[PET-OMat-S (machine-learned potential)] Mn2ZnGa [Fm-3m]: formation energy per atom = -0.05 eV per atom
[PET-MAD-S 1.6 (machine-learned potential)] Hf2Zr2GaSi [C2]: formation energy per atom = -0.66 eV per atom
[AM05] Ge4 Ta2 Ti3 Zr1 [Amm2, No. 38] (remark: doubtful: it includes the strain energy of another functional's geometry): formation energy per atom = -0.68 eV per atom
[rVV10] Cd1 I6 Sn2 [C2/m, No. 12], 2D sheet, 1 layer: formation energy per atom = -0.80 eV per atom
[GGA-PBEsol] Ca1 Ga4 Ir1 [Pmma, No. 51]: formation energy per atom = -0.52 eV per atom
[HSE06+D3(BJ)] Ag1 Br1 Cl1 [Cm, No. 8] (remark: doubtful: it includes the strain energy of another functional's geometry): formation energy per atom = -0.34 eV per atom
[MACE-MPA-0 (machine-learned potential)] Ba3CaZn2N2Sb2 [Pm]: formation energy per atom = -0.72 eV per atom
[PET-OMat-S (machine-learned potential)] Co1 La1 P2 Pd1 [P4/nmm, No. 129]: formation energy per atom = -1.06 eV per atom
[vdW-DF3-opt2] BaTlSb [P63mc] (remark: doubtful: it includes the strain energy of another functional's geometry): formation energy per atom = -0.71 eV per atom
[rMS-RPBEl] Sr4In3AuN4 [I4mm] (remark: doubtful: it includes the strain energy of another functional's geometry): formation energy per atom = -0.29 eV per atom
[SevenNet-0 (machine-learned potential)] Ba2 Mn1 Si3 [Fmmm, No. 69]: formation energy per atom = -0.32 eV per atom
[PET-OMat-S (machine-learned potential)] Br7 I5 Pb4 Sr2 [Pm, No. 6] (remark: doubtful: it includes the strain energy of another functional's geometry): formation energy per atom = -1.32 eV per atom
[LDA] TaVRuAl [F-43m] (remark: doubtful: it includes the strain energy of another functional's geometry): formation energy per atom = -0.30 eV per atom
[GGA-PBEsol] C1 Ge4 Sn1 [I-4m2, No. 119]: formation energy per atom = 0.50 eV per atom
[r²SCAN] Al1 N3 Ti4 [P63/mmc, No. 194]: formation energy per atom = -1.65 eV per atom
[LAK] Ba5 Bi2 O2 [C2/m, No. 12] (remark: doubtful: it includes the strain energy of another functional's geometry): formation energy per atom = -1.77 eV per atom
[MACE-MPA-0 (machine-learned potential)] Ca3MgHg4As4 [P1]: formation energy per atom = -0.50 eV per atom
[RPA@r²SCAN] Cd3 Hg2 O6 Zn1 [C2/m, No. 12]: formation energy per atom = -0.97 eV per atom
[HSE06] Al1 H6 Lu1 [Fm-3m, No. 225]: formation energy per atom = -0.16 eV per atom
[r²SCAN+SOC] Hf2 S1 Te3 [C2/m, No. 12] (remark: doubtful: it includes the strain energy of another functional's geometry): formation energy per atom = -1.18 eV per atom
[WC] Ca4 Mg1 Zn3 [I4/mmm, No. 139] (remark: doubtful: it includes the strain energy of another functional's geometry): formation energy per atom = -0.11 eV per atom
[GGA-PBEsol] Ba1 Sb4 Sn2 Sr1 Zn2 [Cm, No. 8]: formation energy per atom = -0.43 eV per atom
[MACE-MPA-0+D3(BJ) (machine-learned potential)] BaSi4O9 [P-6c2]: formation energy per atom = -3.08 eV per atom
[HSE06] Cd2 S1 Se4 Zn3 [C2, No. 5]: formation energy per atom = -0.83 eV per atom